Crystal & Symmetry & Method & Mean distance from Pt to its 8 nearest neighbours [Å] \\
\hline
La2Ag5PtAl4 & Cmmm & r2SCAN & 2.701 \\